Computed values

| crystal | case | theory | remark | result |
|---|---|---|---|---|
| freestanding (110)-oriented monoclinic HfO<sub>2</sub> (P21/c) thin film with a thickness of 8 cation layers | adsorbate density 3 HCl/38 Å² on each face | r²SCAN+rVV10 | not checked against measurements | average bond length in cation layer 1 from the surface (averaged over both surfaces) 2.202 angstrom; average bond length in cation layer 2 from the surface (averaged over both surfaces) 2.149 angstrom; average bond length in cation layer 3 from the surface (averaged over both surfaces) 2.128 angstrom; average bond length in cation layer 4 from the surface (averaged over both surfaces) 2.127 angstrom |
| surface-hydroxylated α-Al<sub>2</sub>O<sub>3</sub>(0001) with bridge-bonded OH at an areal density of 15.3 nm⁻² | band of the wag of SiH2 bonded to Cl and O (mixed with the scissor of SiH2 bonded to Cl and O; one mode per cell) at the reacting site after the step O-H* + SiH2Cl2 → O-SiH2Cl* + HCl, cell area 1.4 nm² | DFT (PBEsol) | not checked against measurements; the product may have lower forms; rough, from few k-points | I<sub>IR</sub> per cell (in-plane, x + y) 230 km/mol |
| one Ar atom on free-standing monolayer 1H-WSe2 with one Se vacancy in the upper face | - | RPBE-D3(0) on r²SCAN+rVV10 geometries | r2SCAN+rVV10 missed its lab check on the few such cases measured | adsorption energy in the physisorption well on the upper side, negative if bound -0.108 eV |
| S/Rh(100) with 13.9 S atoms nm⁻² adsorbed on the originally clean surface | reaction H2S(g) → S(surface) + H2(g), 1.15 nm² surface cell | rev-vdW-DF2//r²SCAN+rVV10 | r2SCAN+rVV10 missed its lab check; a rebuilt layer, which a real surface needn't reach; r2SCAN+rVV10's magnetism here may be an artefact | average reaction energy from zero to this coverage -1.49 eV |